First-principles data

crystal & system & theory & remark & energy relative to O on the surface [eV] \\
\hline
subsurface interstitial O under the Al-terminated γ-TiAl(110) surface & indices of the four-atom cell, the most weakly bound atom of an adsorbed layer of 10.2 O atoms/nm² (7 per cell), with the others left on the surface, most stable site up to 2.15 Å deep & BEEF-vdW on rescaled rev-vdW-DF2 geometries & the same calculation in rev-vdW-DF2 missed its lab check on pure metals; metastable, as a structure with another adatom moved lies lower & 0.24 \\
O at a subsurface interstitial site of Rh(100) & weakest-bound O at 5.2 atoms/nm² (3/cell), most stable subsurface site at depth ≤ 2.15 Å, others still adsorbed & rev-vdW-DF2 & this method missed its lab check on pure metals & 1.43 \\
Co/Si-terminated CoSi$_2$(110) with O in a subsurface interstitial position & least strongly bound atom of the O adlayer (9.9 nm⁻², 8 per cell), lowest-energy site at a depth of 2.15 to 4.3 Å, other adatoms remaining on the surface & rev-vdW-DF2 & this method missed its lab check on pure metals & 2.34 \\
oxygen interstitial in the subsurface region of RuAl(100) (Al-terminated) & weakest-bound O at 9.8 atoms/nm² (7/cell), most stable subsurface site at depth ≤ 2.15 Å, others still adsorbed & rev-vdW-DF2 & this method missed its lab check on pure metals; the layer reconstructs the surface, and other reconstructions may be lower; metastable, as a structure with a displaced host atom lies lower & 0.99 \\
Si/Ti-terminated TiSi(210) with O in a subsurface interstitial position & axes b < c < a, the most weakly bound atom of an adsorbed layer of 5.1 O atoms/nm² (5 per cell), with the others left on the surface, most stable site 2.15 to 4.3 Å deep & RPBE on rescaled rev-vdW-DF2 geometries & the same calculation in rev-vdW-DF2 missed its lab check on pure metals & 2.10 \\